{"formula": "L12 ScIr3", "case": "neutral vacancy on the Sc sublattice (V_Sc), 32-atom cell, Sc-rich", "xc": "PET-MAD-S 1.6 (machine-learned potential)", "formation energy [eV]": 5.51}
{"formula": "rhombohedral Nb3W3Ga2", "sg": "R32, no. 155", "xc": "SevenNet-l3i5 (machine-learned potential)", "shear modulus (Hill average) [GPa]": 66.03, "Young's modulus (Hill average) [GPa]": 178.4, "highest zone-centre vibration of the computed cell [cm⁻¹]": 239.5, "energy of mixing from W3Ga and Nb3Ga in the Pm-3n structure [meV/atom]": -89.89, "Poisson's ratio (Hill average)": 0.351, "longitudinal speed of sound in a polycrystal [km/s]": 4.869}
{"formula": "monoclinic ScZr4", "sg": "C2/m, no. 12", "xc": "r2SCAN+SOC", "density of states within about 0.4 eV of the Fermi level [states/eV per atom]": 1.384}
{"formula": "trigonal TiTa2Ru6Al3", "sg": "P-3m1, no. 164", "xc": "DFT-LDA", "remark": "doubtful: it includes the strain energy of another functional's geometry", "formation energy [eV/atom]": -0.72}
{"formula": "RuPtNi3Al5", "sg": "P4mm", "xc": "r²SCAN", "density of states within about 0.4 eV of the Fermi level [states/eV per atom]": 0.401}
{"formula": "YMn2Al2C", "sg": "P4/mmm", "case": "Ge substituting for C, 1 in 4", "xc": "GGA-PBEsol", "density of states within about 0.4 eV of the Fermi level [states/eV per atom]": 0.543, "spin polarisation near the Fermi level [%]": -11.66, "net spin moment of the cell [μB]": 6.083, "largest spin moment on one atom [μB]": 1.370}
{"formula": "Zr4PtCu", "case": "(100)-oriented film, about 10 Å thick, with Ti for the outermost Zr", "xc": "HSE", "calculated band gap [eV]": 0.00}
{"formula": "orthorhombic AuGaSe2(010) surface", "sg": "Pna21, no. 33", "case": "8.5 Å film", "xc": "GGA-PBEsol", "electron affinity [eV]": 3.89}
{"formula": "tetragonal Mg3HfNi4(110) surface", "sg": "P4/mmm, no. 123", "case": "4.3 Å film", "xc": "r²SCAN", "work function [eV]": 3.66}
{"formula": "trigonal W2Mo2STe7", "sg": "P3m1, no. 156", "case": "neutral vacancy on the Te sublattice (V_Te) (site 6 of 7), 36-atom cell", "xc": "DFT-LDA", "remark": "doubtful: the moment doesn't fit the electron count, so bands are partly filled on this k-mesh", "net spin moment of the cell [μB]": 0.560, "largest spin moment on one atom [μB]": 0.150}
{"formula": "hexagonal Ti3AlC2", "sg": "P63/mmc, no. 194", "xc": "r2SCAN+rVV10", "density of states within about 0.4 eV of the Fermi level [states/eV per atom]": 0.296}
{"formula": "orthorhombic Ti5MnPt6(001) surface", "sg": "Immm, no. 71", "case": "17.6 Å film", "xc": "BEEF-vdW", "remark": "doubtful: it includes the strain energy of another functional's geometry", "surface energy [J/m2]": 2.08}
{"formula": "cubic ZrBi", "sg": "P213, no. 198", "case": "neutral N at an interstitial site (N_i), 32-atom cell", "xc": "r²SCAN", "density of states within about 0.4 eV of the Fermi level [states/eV per atom]": 0.453}
{"formula": "hexagonal Nb4AgSnC2(11-20) surface", "sg": "P-6m2, no. 187", "case": "6.3 Å film", "xc": "GGA-PBEsol", "work function [eV]": 3.74}
{"formula": "L12 TiRh3", "case": "Bi substituting for Ti (Bi_Ti), 11.1% Bi", "xc": "GGA-PBEsol", "density of states within about 0.4 eV of the Fermi level [states/eV per atom]": 0.836}
{"formula": "orthorhombic Ta2Si", "sg": "Pnma, no. 62", "case": "Ti substituting for Ta (Ti_Ta) (10-fold site), 1 in 16", "xc": "r²SCAN", "substitution energy [eV]": -0.40}
{"formula": "chalcopyrite AgAlS2", "sg": "I-42d, no. 122", "case": "Mo substituting for Al (Mo_Al), 1 in 10", "xc": "PBEsol+DMFT", "largest lasting moment of a d shell in the paramagnet [μB]": 1.077, "largest instantaneous moment of a d shell [μB]": 1.705}
{"formula": "orthorhombic Cu3PS4", "sg": "Pmn21, no. 31", "case": "Sb substituting for S (Sb_S) (site 2 of 3), 3.12% Sb", "xc": "HISS", "calculated widest gap near the Fermi level [eV]": 1.191, "net spin moment of the cell [μB]": 1, "largest spin moment on one atom [μB]": 0.223}
{"formula": "Au3Sn2Sb", "sg": "C2/c", "xc": "GGA-PBEsol", "formation energy [eV/atom]": -0.10}
{"formula": "orthorhombic ThNpO2Se2", "sg": "Imma, no. 74", "xc": "GGA-PBEsol", "remark": "doubtful", "density of states within about 0.4 eV of the Fermi level [states/eV per atom]": 0.991, "spin polarisation near the Fermi level [%]": 98.15}
{"formula": "tetragonal SrZn2As2", "sg": "I4/mmm, no. 139", "xc": "HSE", "volume [Å³/atom]": 22.0}
{"formula": "Co2Pt", "sg": "I4/mmm", "xc": "r²SCAN", "density of states within about 0.2 eV of the Fermi level [states/eV per atom]": 0.799, "mean Fermi velocity [10⁵ m/s]": 4.264, "spin polarisation near the Fermi level [%]": -64.06, "largest spin moment on one atom [μB]": 2.042}
{"formula": "triclinic AgCu3In", "sg": "P-1, no. 2", "case": "neutral vacancy on the Cu sublattice (V_Cu) (site 1 of 4), 30-atom cell", "xc": "r²SCAN", "mean outward shift of the defect site's first shell of neighbours [Å]": -0.035, "largest shift of a host atom [Å]": 0.139}
{"formula": "ZrTi4N5", "sg": "I4/m", "xc": "DFT-LDA", "density of states within about 0.4 eV of the Fermi level [states/eV per atom]": 0.426}
{"formula": "moncheite (PtTe2)", "case": "Ga substituting for Pt (Ga_Pt), 1 in 9", "xc": "r2SCAN-L", "remark": "doubtful: it includes the strain energy of another functional's geometry", "substitution energy [eV]": 0.62}
{"formula": "rhombohedral PtAgBi6(11-20) surface", "sg": "R-3, no. 148", "case": "7.0 Å film", "xc": "HSE", "work function [eV]": 4.00}
{"formula": "LaNbMnGe2", "sg": "I-4m2", "xc": "GGA-PBEsol", "density of states within about 0.2 eV of the Fermi level [states/eV per atom]": 0.683, "spin polarisation near the Fermi level [%]": 26.82, "shear modulus (Hill average) [GPa]": 44.86, "Young's modulus (Hill average) [GPa]": 116.7, "elastic constant C11 [GPa]": 129.7, "elastic constant C12 [GPa]": 94.59}
{"formula": "orthorhombic Ta2NbP", "sg": "Cmcm, no. 63", "xc": "r²SCAN", "lattice constant a [Å]": 3.430, "lattice constant b [Å]": 9.639, "lattice constant c [Å]": 7.942, "density [g/cm³]": 12.29, "mean distance to the nearest neighbour [Å]": 2.548, "shortest distance between two atoms [Å]": 2.513}
{"formula": "trigonal Ni2In2Bi", "sg": "P3m1, no. 156", "case": "neutral Ni antisite on the Bi site (Ni_Bi), 30-atom cell, from the pure elements", "xc": "HSE", "remark": "doubtful: it includes the strain energy of another functional's geometry", "formation energy [eV]": -0.02}
{"formula": "Fe3B", "sg": "Pnma", "case": "(010) surface, 9.8 Å film", "xc": "MACE-MPA-0 (machine-learned potential)", "surface energy [J/m2]": 3.09}
{"formula": "trigonal Pd2Ga2Al(11-20) surface", "sg": "P-3m1, no. 164", "case": "8.4 Å film", "xc": "r²SCAN", "work function [eV]": 4.74}
{"formula": "Au2Sn3", "sg": "R-3c", "xc": "GGA-PBEsol", "lowest optical phonon at the zone centre (negative if imaginary) [cm⁻¹]": 35.02}